Calculated properties

r2SCAN+rVV10 run on ordered Cs1.5Rb0.5CdBr4 [P-3m1, no. 164] finished: CBM effective mass = 0.41 m0
r2SCAN+rVV10 run on C16H15NO3S2 [P-1] finished: CBM effective mass = 6.20 m0
r2SCAN+rVV10 run on LaO(NO3) [Pcca, no. 54] finished: CBM effective mass = 11.00 m0
DFT (r2SCAN) run on MgSnP2O7 [P-1, no. 2] finished: CBM effective mass = 1.70 m0
r2SCAN+U run on YMnFeO5 [Pbam, no. 55] finished: CBM effective mass = 2.40 m0
DFT (r2SCAN) run on BaCu2SiS4 [I222, no. 23] finished: CBM effective mass = 0.46 m0
DFT (r2SCAN) run on BaLaBS4 [P21/m] finished: CBM effective mass = 1.10 m0
r2SCAN+rVV10 run on MgGeS3 [C2/m] finished: CBM effective mass = 0.37 m0